Simulation summary

MgSnAsP (I2₁2₁2₁, no. 24), temperature: 300, mass of: As, mass: 31.0; Boltzmann equation in r2SCAN+rVV10, with As's mass set to 31; share of the lattice thermal conductivity that is tunnelling between modes at 300 K by the Boltzmann equation in r2SCAN, with one element's mass changed 0.63 %; share of the heat-carrying phonons' scattering that is by four-phonon collisions at 300 K by the Boltzmann equation in r2SCAN, with one element's mass changed 9.1 %; free path beyond which half of the heat is carried at 300 K by the Boltzmann equation in r2SCAN, with one element's mass changed 234.7 nm; lattice thermal conductivity along a at 300 K by the Boltzmann equation in r2SCAN, with one element's mass changed 14.78 W/(m K); lattice thermal conductivity along b at 300 K by the Boltzmann equation in r2SCAN, with one element's mass changed 15.55 W/(m K); lattice thermal conductivity along c at 300 K by the Boltzmann equation in r2SCAN, with one element's mass changed 16.94 W/(m K)
BaSiTeO₆ (P312, no. 149), temperature: 300, mass of: Ba, mass: 40.0; Boltzmann equation in r2SCAN, with Ba's mass set to 40; share of the lattice thermal conductivity that is tunnelling between modes at 300 K by the Boltzmann equation in r2SCAN, with one element's mass changed 1.64 %; share of the heat-carrying phonons' scattering that is by four-phonon collisions at 300 K by the Boltzmann equation in r2SCAN, with one element's mass changed 3.2 %; free path beyond which half of the heat is carried at 300 K by the Boltzmann equation in r2SCAN, with one element's mass changed 40.7 nm; lattice thermal conductivity along a at 300 K by the Boltzmann equation in r2SCAN, with one element's mass changed 13.94 W/(m K); lattice thermal conductivity along b at 300 K by the Boltzmann equation in r2SCAN, with one element's mass changed 13.94 W/(m K); lattice thermal conductivity along c at 300 K by the Boltzmann equation in r2SCAN, with one element's mass changed 5.37 W/(m K)